| crystal | symmetry | system | theory | remark | result |
|---|---|---|---|---|---|
| hydroxylated monoclinic HfO2(-111), with 2.3 terminal OH and 2.3 bridging OH per nm², after 3.1 exchanges per nm² of OH for Cl | - | one impact of a neutral 25 eV Ar atom, incident along the normal, on a line that passes 0.33 Å from Hf 1.4 Å below the top and 1.66 Å from O 0.9 Å below the top, slab at 0 K | r2SCAN molecular dynamics | not checked against measurements; one trajectory, not a mean | kinetic energy E<sub>k</sub> of Ar after scattering from the surface 11.67 eV; Ar energy retention on reflection 46.7 %; angle between the outgoing direction of the reflected Ar and the surface normal 19 deg; angle between the incoming and outgoing velocity vectors of the reflected argon 161 deg |
| N adsorbed on free-standing single-layer GaSe | - | - | HSE06 hybrid DFT | the same atoms are lower as another defect; not checked against measurements | neutral defect formation energy referenced to N<sub>2</sub> gas 3.81 eV |
| O vacancy with 2 N in place of 2 O beside it near the interface of amorphous HfO<sub>2</sub> on amorphous In<sub>2</sub>O<sub>3</sub> | - | 2.4 angstroms inside the In<sub>2</sub>O<sub>3</sub> (amorphous) from interface 1 | HSE06 hybrid DFT | one site in one model; the defect moves or rebonds away from this site; this method missed its lab check | isotropic 14N hyperfine parameter at the most spin-polarized atom in charge state +5 44.3 MHz |
| alpha-tin monoxide | P4/nmm, no. 129 | N<sub>O</sub>-H<sub>i</sub> complex, charge 0, C1 but nearly Cs symmetry, local vibrational mode: the highest of 4, mainly a stretch of N-H | RPBE at r2SCAN's lattice | - | mode frequency (harmonic) 3281 cm^-1 |
| HZO | Pc, no. 7 | La<sub>Hf</sub>-W<sub>Hf</sub> complex, polar orthorhombic phase, Hf and Zr in alternate (001) planes, charge -2, spin 3/2, about C1 symmetry, nucleus: La with 8 O at 2.23 to 3.00 Å, part of the defect, 3.44 Å from the atom with the most spin | r2SCAN on HSE06 geometries | - | Voronoi spin population of the atom 0.008 electrons |
| gallium arsenide | - | N<sub>As</sub>-S<sub>As</sub> complex, defect charge of +1 | r2SCAN meta-GGA | - | Q_Ga (Bader, single atom at r = 1.3 Å from the defect centre) 0.95 e; mean Bader charge per atom for 2 Ga atoms lying 2.9 Å from the defect center 0.87 e; mean Bader charge per atom for 2 Ga atoms lying 3.2 Å from the defect center 0.75 e; mean Bader charge per atom for 2 As atoms lying 3.3 Å from the defect center -0.67 e; mean Bader charge per atom for 2 As atoms lying 3.4 Å from the defect center -0.66 e; Q_Ga (Bader, single atom at r = 3.9 Å from the defect centre) 0.85 e |
| solid Mn(C5H5)(C3H2F2)(CO)2 (C3H2F2 has SMILES C=C=C(F)F) | - | P-1 molecular crystal with 2 formula units in the primitive unit cell | r2SCAN-D4//rev-vdW-DF2 | the same calculation in rev-vdW-DF2 missed its lab check on differences between like compounds | static sublimation energy without vibrational contributions 87.5 kJ/mol; latent heat of sublimation at 298 K 82.4 kJ/mol; D4 dispersion contribution to the static sublimation energy 48.0 kJ/mol |
| vanadium nitride | P-6m2, no. 187 | iridium diffusing by the vacancy mechanism, substitutional on the N site, paired with V_N | r2SCAN meta-GGA | - | Bader charge on Ir at the saddle point -0.99 e; Ir magnetic moment at the saddle point 0 μB; saddle-point relaxation volume 19.5 Å3; minimum Ir-V distance at the transition state 2.19 Å; minimum Ir-N distance at the transition state 2.27 Å |
| luzonite Ga<sub>3</sub>AlAs<sub>4</sub> | P-43m, no. 215 | Rh<sub>Ga</sub> center, ordered phase of the alloy | r2SCAN with HSE06 band edges | less sure for a partly filled d or f shell; a charge may not be stable | (2+/1+) double donor level above the valence band 0.13 eV; (2+/1+) double donor level below the conduction band 1.54 eV; (1−/2−) double acceptor level above the valence band 1.65 eV; (1−/2−) double acceptor level below the conduction band 0.02 eV |
| pristine tantalum (110) substrate | - | surface Ta atom (bonded to 10 Ta, and to Cl and Si of the adsorbate; 0.1 Å above the adsorbate-free surface's top heavy atom; Ta-Ta 2.81 to 3.39 Å, Ta-adsorbate Cl 2.60 Å, Ta-adsorbate Si 2.82 Å) beside reacted SiHCl3 (split into ClSi (on Ta), H (on Ta) and 2 × Cl (on Ta)), surface concentration Γ = 0.81 nm⁻² | r2SCAN ΔSCF on r2SCAN+rVV10 geometries | its lab check passed, but had no case like this; other products may be lower | BE(Ta 4f7/2) relative to the Fermi edge with single-line experimental calibration 22.25 eV; XPS chemical shift of Ta 4f7/2 from the substrate component 0.68 eV; Ta 4f7/2 initial-state shift vs. the substrate line 0.78 eV; screening component of the substrate-referenced tantalum 4f7/2 binding-energy shift -0.10 eV |
| amorphous indium-gallium oxide (3:1 In:Ga) | - | O atom (bonded to 3 In; 3.92 Å from the defect) at an O vacancy with one H 3.2 Å away (charge -1; as H on metal; the missing O was bonded to 4 In; the metals nearest to the vacant site are In at 1.8 Å, In at 1.8 Å, In at 2.4 Å, In at 3.8 Å and In at 3.8 Å) | HSE06 on r2SCAN geometries | such values missed their lab check; a learned potential made the glass; metals trap two of the electrons, and in HSE06 such forms are almost never as stable as charge +1 | ¹⁷O NMR quadrupolar coupling parameter C_Q 3.20 MHz |
| the reaction CHCHCHCHCH* → CHCHCHCHC* + H* on Al/Ru-terminated RuAl(110) | - | - | optB88-vdW//rev-vdW-DF2 | the same calculation in rev-vdW-DF2 missed its lab check | barrier height from the adsorbed reactant to the transition state 0.08 eV |
| reaction ScCp2Cl* → ScCpCl* + (Cp)* on Al/Sc-terminated Al3Sc(111) precovered with 10.3 H per nm² | - | surface cell area 2.03 nm² | optB88-vdW//rev-vdW-DF2 | the same calculation in rev-vdW-DF2 missed its lab check on clean surfaces' barriers; DFT didn't follow the whole path; the clean surface's value is doubtful; it binds differently on the clean surface | ΔE<sub>a</sub>,app (covered − clean), with gas-phase reference states 0.89 eV |
| amorphous 4:1:1 indium-gallium-zinc oxide | - | O atom (bonded to 3 In and 1 Zn; 2.71 Å from the defect) at an O vacancy (charge 0; the missing O was bonded to 3 In and 2 Zn; nearest metals In at 1.5 Å, In at 2.3 Å, In at 2.4 Å, Zn at 2.4 Å and Zn at 2.5 Å) | r2SCAN meta-GGA | not checked against measurements; a learned potential made the glass; with the core hole its sign may differ | initial-state chemical shift of the O 1s binding energy from its mean in the defect-free film 0.06 eV; O 1s BE shift (initial state only, same atom, defective minus pristine) 0.27 eV |
| amorphous 2:3:1 indium-gallium-zinc oxide | - | O atom (of a hydroxyl; neighbours Ga at 1.86 Å (which has 4 O), In at 2.11 Å (6 O); H at 1.023 Å; 1.02 Å from the defect) at interstitial H (charge +1; as a hydroxyl; nearest metals Ga at 2.3 Å, In at 2.6 Å, In at 2.7 Å, In at 2.9 Å and In at 2.9 Å), 1 eV line broadening, absolute energy scale set by the measured peak of ZnO | r2SCAN with a full core hole | not checked against measurements; a learned potential made the glass | O K-edge XANES peak height (absolute cross section, peak 1 of 3) 0.71 Mb; maximum cross-section σ<sub>max</sub> of O K-edge absorption peak 2 of 3 0.83 Mb; oxygen K-edge X-ray absorption cross section at peak 3 of 3 1.90 Mb |
| the reaction HfCp2N* + H* → HfCpN* + CpH* on Hf/N-terminated HfN(100) | - | - | harmonic transition-state theory on optB88-vdW//rev-vdW-DF2 | the same calculation in rev-vdW-DF2 missed its lab check on barriers; an adsorbate's ring lies on the surface, and has nearly left its metal; the saddle is only one stage's, and another may be higher; the barrier may be far too high, as the path may not begin at the reactant's lowest pose; DFT didn't follow the whole path | log10(k<sub>f</sub>/s⁻¹) at 200 °C, per site at unit coverages -11.2; log10(k<sub>f</sub>/s⁻¹) at 300 °C, per site at unit coverages -6.9; log10(k<sub>f</sub>/s⁻¹) at 400 °C, per site at unit coverages -3.9 |
| amorphous gallium-zinc oxide (5:1 Ga:Zn) | - | O atom (bonded to 3 Ga; 3.31 Å from the defect) at an O vacancy (charge +2; the missing O was bonded to 3 Ga; nearest metals Ga at 1.8 Å, Ga at 2.0 Å, Ga at 2.4 Å, Ga at 3.2 Å and Ga at 3.2 Å) | r2SCAN meta-GGA | not checked against measurements; a learned potential made the glass; without the cell's charged background, about 0.2 eV higher per unit of positive charge; with the core hole its sign may differ | initial-state chemical shift of the O 1s binding energy from its mean in the defect-free film -0.12 eV; O 1s BE shift (initial state only, same atom, defective minus pristine) -0.09 eV |
| (0001) surface of β-Si<sub>3</sub>N<sub>4</sub> covered with NH<sub>2</sub> (6.0 nm⁻²) and NH (6.0 nm⁻²) | - | reaction N-SiBr3* + NH3 → N-SiBr2(NH2)* + HBr (co-reactant's ligand exchange; following N-H* + SiBr4 → N-SiBr3* + HBr; the grafted Si is bonded to one NH of the surface), 1.50 nm² supercell | HSE06-D3(BJ)//r2SCAN+rVV10 | not checked against measurements | ΔE<sub>ads</sub> of the pre-reaction complex (negative when bound) -0.40 eV; final-state energy with the by-product desorbed, referenced to the isolated reactants 0.34 eV; E(separated products) − E(separated reactants) at the best site found 0.28 eV; ΔE (separated reactants → adsorbed products, before desorption) -0.05 eV; desorption energy E<sub>des</sub> of the gaseous product 0.39 eV |
| pristine NiAl(110) | - | ordered monolayer of the carboxylic acid C9H18O2 (R-COOH → RCOO* + ½ H2, R = octyl), 4.33 molecules/nm², 1 per cell | rev-vdW-DF2 | not checked against measurements | SAM formation energy per molecule vs the unfunctionalized surface and gas-phase precursor (negative if exothermic) -2.13 eV; monolayer formation energy per unit area from the uncoated surface and the gas (negative if favourable) -9.2 eV/nm²; WF of the uncoated surface 4.97 eV |
| CuInP2S6-type monolayer of AgBiP2Se6 in its polar form | - | the polar form is taken with its dipole pointing up, doped by two symmetric gates, carriers at 300 K, atoms held fixed, steps are vacuum above minus below, each extrapolated to the plane midway between the outermost atoms | DFT-LDA | not checked against measurements | electrostatic potential step at p = 10×10¹³ cm⁻² 141.8 mV; electrostatic potential step at p = 3×10¹³ cm⁻² 186.1 mV; electrostatic potential step at p = 1×10¹³ cm⁻² 194.2 mV; ΔV (undoped) 199.7 mV; potential step at an electron density of 1×10¹³ cm⁻² 191.8 mV; potential step at an electron density of 3×10¹³ cm⁻² 186.8 mV |
| CF<sub>3</sub>CHCHC(CF<sub>3</sub>)O on the Al/Cu-terminated (101) facet of the θ phase of CuAl<sub>2</sub> | - | - | rev-vdW-DF2 | this method missed its lab check; the surface itself rearranges | adsorption energy E<sub>ads</sub> (negative = bound) -2.24 eV; ΔE<sub>form</sub> (ref. H<sub>2</sub>O(g), CH<sub>4</sub>(g), HF(g), H<sub>2</sub>(g)) 7.36 eV |
| bare rutile TiO2(110) | - | surface O atom (bonded to 3 Ti, and to Hf of the adsorbate; 1.2 Å below the adsorbate-free surface's top heavy atom) beside reacted Hf(NMe2)4 (split into C6H18HfN3 (on O and Ti) and C2H6N (on Ti)), coverage 0.87 per nm² | r2SCAN+rVV10 | other products may be lower | distance from O to its nearest bonded Ti neighbour 1.96 Å; maximum O–Ti bond length 2.17 Å; substrate–adsorbate bond distance d(O–Hf) 2.29 Å |
| the reaction Pt(CH3)2(CO)2(g) + 5/2 O2(g) → Pt(s) + 2 CO2(g) + 2 CO(g) + 2 H2(g) + H2O(g) | - | - | ωB97M(2) with measured sublimation enthalpies | the same calculation in ωB97M-V missed its lab check | ΔH(298 K) of reaction -10.15 eV |
| bare TiN(100) | - | C atom (bonded to O and Co, and to Ti of the surface; one of 2 alike) of intact adsorbed CoCp(CO)2, coverage 0.86 per nm² | RPBE ΔSCF on r2SCAN+rVV10 geometries | its lab check passed, but had no case like this; partly dissociated, with a bond stretched by over 18% | BE(C 1s) relative to the Fermi edge with single-line experimental calibration 285.84 eV |